First-principles data

crystal  space group  case  functional  remark  theoretical smallest direct gap [eV]
francium potassium aluminum chloride (Fr2KAlCl6)  Fm-3m, #225  (110) face, 7.5 Å thin film  HSE06  -  5.211
sodium lithium lanthanum phosphide (NaLi2LaP2)  P-3m1, #164  (11-20) face, 4.3 Å thin film  HSE12  -  2.189
cesium silver vanadium sulfide (Cs2AgVS4)  Fddd, #70  (010) face, 10.5 Å thin film  r2SCAN  -  0.880
CdLiPSe4  I-4, #82  (100) face, 12.4 Å thin film  PBEsol  -  1.893
cesium beryllium chloride (CsBeCl3)  C2/m, #12  (110) face, 20.9 Å thin film  HSE06  -  6.596
tantalum vanadium molybdenum oxide (TaVMo2O11)  R3m, #160  two-dimensional crystal, 2-layer  TASK  -  1.518
palladium tin sulfide (PdSnS)  P2_13, #198  (001) face, 12.2 Å thin film  HSE06  -  0.724
MgAgAs-type PtLuSb  -  (110) face, 11.4 Å thin film  HSE06  -  0.230
alpha-Rb2Te  Pnma  (010) surface, 8.2 Å film  r2SCAN  -  1.817
MgBe2Te3  Cc  -  HSE06  -  3.089
KRb2OCl  Cmcm, #63  (110) face, 15.8 Å thin film  HSE06  -  1.771
calcium yttrium copper telluride (CaYCuTe3)  P2_1/m, #11  -  HSE06  -  1.151
cesium thallium chloride (Cs2Tl3Cl5)  C2/m, #12  -  HISS  -  4.236
CdLiBO3  P-1, #2  (110) face, 4.4 Å thin film  GAM  -  2.558
ordered Cd0.2Hg0.6Zn0.2Se  Imm2, #44  (100) face, 8.5 Å thin film  HSE06  -  1.577
RaMg2S3  Immm  (010) surface, 10.4 Å film  HISS  -  3.695
lithium bismuth antimonide (Li9BiSb2)  Immm, #71  (001) face, 13.9 Å thin film  HSE06  -  1.330
β-HfSrS3  -  -  HISS+SOC  -  2.669
zinc molybdenum nitride (ZnMoN2)  P6_3/mmc, #194  (11-20) face, 4.3 Å thin film  LDA  doubtful: the gap is so narrow that the bands may be crossed or inverted  0.298
RbZnP  P-6m2  (11-20) surface, 12.2 Å film  r2SCAN+D3(BJ)  -  1.674
potassium gold chloride (K5AuCl4)  C2/m, #12  -  HISS+SOC  -  3.860
Ba2GeO2Te2  P2_1/m, #11  (010) face, 9.6 Å thin film  HSE06  -  2.175
potassium palladium hydride (KPdH)  Cmcm, #63  (100) face, 5.4 Å thin film  r2SCAN  -  1.032
In3Ga2PSb4  R3m  (11-20) surface, 8.8 Å film  HSE06  -  1.323